Q: What does PBE0-D3(BJ)//ωB97X-D3(BJ) give for the gas-phase dissociative ionization e⁻ + RhCp(CO)(py) → RhCp(CO)⁺ + pyridine + 2 e⁻ (py: pyridine) (remark: not checked against measurements)?
A: The thermochemical threshold energy at 0 K is 8.28 eV.

Task: estimate the DFT-r2SCAN result for an In atom (bonded to 5 O; 2.87 Å from the defect) at interstitial H (charge -1; as H on metal; nearest metals Ga at 1.6 Å, Ga at 2.5 Å, Ga at 2.5 Å, In at 2.9 Å and Ga at 3.2 Å) in amorphous indium gallium oxide with an atomic In:Ga ratio of 1:1 (remark: not checked against measurements; a learned potential made the glass; usually not the lowest form at this charge; without the cell's charged background, about 0.2 eV higher per unit of positive charge; with the core hole its sign may differ).
Answer: initial-state In 1s binding-energy shift (relative to its element's mean in the defect-free film) -0.10 eV and initial-state In 1s binding-energy shift (relative to the same atom without the defect) 0.05 eV